First-principles data

When an ordered monolayer of the thiol C18H38S (R-SH → RS* + ½ H2, R = octadecyl) on bare Ta(110) (4.35 molecules per nm², 1 per cell) is calculated with BEEF-vdW on rev-vdW-DF2 geometries (remark: not checked against measurements), the grafting energy per molecule from the vapour onto the ungrafted surface (favourable when negative) is -3.74 eV and the work function of the surface without the monolayer is 5.01 eV.
When an ordered monolayer of the silanetriol C11H24O3Si (O-H* + R-Si(OH)3 → O-Si(OH)2R* + H2O, R = undec-10-enyl) on hexagonal 4H-SiC(0001) with one OH per top-layer Si (molecules packed at 3.49 per nm², 2 to a cell) is calculated with r²SCAN+rVV10 on rev-vdW-DF2 geometries (remark: not checked against measurements; on the hexagonally stacked one of this polytype's two terraces; the silanes aren't cross-linked), the grafting energy per molecule from the vapour onto the ungrafted surface (favourable when negative) is -1.19 eV.
When an ordered monolayer of the phosphonic acid C4H11O3P (R-PO(OH)2 → RPO3* + H2, R = butyl) on pristine Ag(111) (molecules packed at 4.63 per nm², 1 to a cell) is calculated with optB88-vdW on rev-vdW-DF2 geometries (remark: not checked against measurements), the grafting energy per molecule from the vapour onto the ungrafted surface (favourable when negative) is -0.14 eV.
We ran optB88-vdW on rev-vdW-DF2 geometries on an ordered monolayer of the alcohol C4H10O (R-OH → RO* + ½ H2, R = butyl) on bare Al(111) (4.15 molecules per nm², 2 per cell) (remark: not checked against measurements; a thicker slab binds a little more weakly) and found that its grafting energy per molecule from the vapour onto the ungrafted surface (favourable when negative) is -1.56 eV.
We ran BEEF-vdW on rev-vdW-DF2 geometries on an ordered monolayer of the phosphonic acid C2H7O3P (R-PO(OH)2 → RPO3H* + ½ H2, R = ethyl) on pristine Pt(111) (molecules packed at 5 per nm², 1 to a cell) (remark: not checked against measurements; includes a rearrangement of the surface) and found that its grafting energy per molecule from the vapour onto the ungrafted surface (favourable when negative) is -0.31 eV.
We ran optB88-vdW on rev-vdW-DF2 geometries on an ordered monolayer of the amine C10H6F17N (R-NH2 → RNH2*, R = 1H,1H,2H,2H-perfluorodecyl) on bare hexagonal La2O3(0001) (molecules packed at 2.49 per nm², 1 to a cell) (remark: not checked against measurements) and found that its grafting energy per molecule from the vapour onto the ungrafted surface (favourable when negative) is -1.82 eV.
We ran rev-vdW-DF2 on an ordered monolayer of the sulfonic acid C6H6O3S (R-SO3H → RSO3* + ½ H2, R = phenyl) on pristine Ru(0001) (molecules packed at 3.17 per nm², 1 to a cell) (remark: not checked against measurements) and found that its grafting energy per molecule from the vapour onto the ungrafted surface (favourable when negative) is -1.98 eV, its ΔE_rxn per unit area (vs uncoated surface + gas, negative if exothermic) is -6.3 eV/nm² and its work function of the surface without the monolayer is 5.35 eV.
We ran r²SCAN+rVV10 on rev-vdW-DF2 geometries on an ordered monolayer of the phosphonic acid C8H19O3P (R-PO(OH)2 → RPO3H* + ½ H2, R = octyl) on pristine Rh(111) (molecules packed at 4.6 per nm², 2 to a cell) (remark: not checked against measurements) and found that its grafting energy per molecule from the vapour onto the ungrafted surface (favourable when negative) is -2.34 eV and its work function of the surface without the monolayer is 5.25 eV.
When an ordered monolayer of the carboxylic acid C9H18O2 (R-COOH → RCOO* + ½ H2, R = octyl) on pristine Cu(110) (molecules packed at 5.58 per nm², 1 to a cell) is calculated with r²SCAN+rVV10 on rev-vdW-DF2 geometries (remark: not checked against measurements; a thicker slab binds a little more weakly), the grafting energy per molecule from the vapour onto the ungrafted surface (favourable when negative) is -2.00 eV.
When an ordered monolayer of the carboxylic acid C7H5F9O2 (R-COOH → RCOO* + H*, R = 1H,1H,2H,2H-perfluorohexyl, H* on a surface anion) on bare SnO2(110) in the rutile structure (molecules packed at 2.33 per nm², 1 to a cell) is calculated with optB88-vdW on rev-vdW-DF2 geometries (remark: not checked against measurements; sensitive to the slab's thickness), the grafting energy per molecule from the vapour onto the ungrafted surface (favourable when negative) is -3.34 eV.